Simulation summary

r2SCAN+D3(BJ) gives La$_2$Al$_2$Ge (Cmcm) a density of states within about 0.4 eV of the Fermi level of 0.599 states/eV per atom.
HSE06 gives Mg3Nb2O7F (Cm) (middle pair) a calculated widest gap near the Fermi level of 3.659 eV and a calculated gap between filled and empty levels of 0.000 eV.
r2SCAN+D3(BJ)-ATM predicts that a (11$\bar{2}$0)-oriented KPF$_6$ surface (R$\bar{3}$) (7.3 Å thick film) has an electron affinity of 1.10 eV.
PBEsol gives Pb$_4$Sn$_4$Se$_2$TeS$_5$ (Pm) a density of 6.918 g/cm³, a mean distance to the nearest neighbour of 2.889 Å, a lattice constant a of 7.266 Å, a lattice constant b of 4.203 Å, a lattice constant c of 13.95 Å and a β of the conventional cell of 99.71 °.
r2SCAN+D3(BJ)-ATM predicts that a sheet of InGeS3 (C2/m) (1 layer) has a formation energy of -0.52 eV/atom.
rVV10 gives a two-dimensional structure of As$_2$S$_2$Se (P2$_1$/c) (1 monolayer) a hole mass (harmonic mean over directions) of 1.259 m_e.
r2SCAN gives a Hg$_{\mathrm{Ag}}$ center (site 2 of 2) in BaAg$_2$SnS$_3$Se (P1) (1 out of 8) a substitution energy of 0.95 eV.
MACE-MPA-0 (machine-learned potential) predicts that a Sn$_{\mathrm{Zn}}$ center (next to 4 Mg and 8 Pt) in ordered Mg$_{0.25}$Zn$_{0.75}$Pt (I4/mmm) (1 out of 15) has a substitution energy of 0.37 eV.
AM05 predicts that the (11-20) surface of CdInPS (R3m) (8.3 Å film) has an electron affinity of 3.89 eV.
vdW-DF gives a two-dimensional structure of VSn$_2$S$_5$Se (Cm) (1 monolayer) a magnetic moment of 0.11 μB/atom.
r2SCAN+D4+SOC predicts that B7N5P2 (R3m) has a density of states within about 0.4 eV of the Fermi level of 0.051 states/eV per atom.
PBEsol predicts that a Na$_{\mathrm{Al}}$ center (1-fold site) in rhombohedral Al$_4$C$_3$ (6.25% Na doping) (remark: doubtful: the moment doesn't fit the electron count, so bands are partly filled on this k-mesh) has a net spin moment of the cell of 0.668 μB and a largest spin moment on one atom of 0.239 μB.
LDA gives an Au$_{\mathrm{i}}^{0}$ center in Au$_5$Ag$_7$ (Pmm2) (in the silver-rich limit, using a cell of 36 atoms) (remark: doubtful: it includes the strain energy of another functional's geometry) a formation energy of 2.46 eV.
PBEsol predicts that a Bi$_{\mathrm{Sn}}$ center in a sheet of Sn$_2$GeS$_2$Se$_4$ (25% Bi doping) has a work function of 5.85 eV.
r2SCAN predicts that a (001)-oriented Pd$_2$AuCu$_2$ surface (C2/m) (4.3 Å thick film) has a calculated band gap of 0.00 eV.
LDA predicts that Bi substituting for Si in monoclinic Cu2SiS3 (Cc) (1 in 6) (remark: doubtful: it includes the strain energy of another functional's geometry) has a substitution energy of 2.09 eV.
PET-OMat-S (machine-learned potential) predicts that Co$_3$Ni$_2$Ag$_3$ (Cmmm) has a formation energy of 0.37 eV/atom.
r2SCAN gives SrAgCrSe$_3$ (P2$_1$/m) a formation energy of -1.10 eV/atom.
PBEsol predicts that La2GaAl5 (Amm2) (remark: without LO-TO splitting) has a highest zone-center phonon of 318 cm-1.
HSE06 gives a Va$_{\mathrm{Sn}}^{0}$ center in K$_2$NbSnO$_6$ (Fm$\bar{3}$m) (supercell of 40 atoms) a density of states within about 0.4 eV of the Fermi level of 0.220 states/eV per atom.
PBEsol gives a (10$\bar{1}$1)-oriented SrMn$_2$F$_6$ surface (P$\bar{3}$1m) (14.0 Å thick film) a surface energy of 0.40 J/m2.
HSEsol gives Co2V2O7 (C2/m) a magnetic moment of 0.55 μB/atom.
SG4 gives a Sc$_{\mathrm{Nb}}$ center in Zr$_3$NbCu$_2$ (P4/mmm) (1 out of 4) a substitution energy of 0.01 eV.
PBEsol predicts that V$_2$NbTa$_2$C$_5$ (I4/mmm) has a lowest optical phonon at the zone centre (negative if imaginary) of 101.3 cm⁻¹.
TM predicts that an In$_{\mathrm{Ge}}$ center in Ti$_2$Ge (I4/mcm) (1 out of 8) (remark: doubtful: it includes the strain energy of another functional's geometry) has a substitution energy of 2.51 eV.
HSE06 gives Co$_2$Cu$_4$Al (Cm) (remark: doubtful) a volume of 12.4 Å³/atom.
r2SCAN predicts that a Va$_{\mathrm{B}}^{0}$ center (next to 2 N) in B$_3$NPAs (Cm) (supercell of 24 atoms) has a density of states within about 0.4 eV of the Fermi level of 0.173 states/eV per atom.
PBEsol gives a (100)-oriented InGa$_2$P$_3$ surface (C2) (5.9 Å thick film) a calculated smallest direct gap of 0.453 eV.
r2SCAN gives Zr$_4$CoNiPt$_2$ (Pm) a mean distance from Co to its 11 nearest neighbours of 2.850 Å and a mean distance from Ni to its 11 nearest neighbours of 2.857 Å.
HSE06 gives a Pb$_{\mathrm{In}}$ center in LaNi$_2$In (Pmma) (1 out of 8) a substitution energy of 0.19 eV.
PET-MAD-S 1.6 (machine-learned potential) gives FrNa$_2$Bi (Pmmn) (remark: without LO-TO splitting) a highest zone-center phonon of 177 cm-1.
HSE06 gives ZnInNO (Pmc2$_1$) a calculated smallest direct gap of 1.117 eV.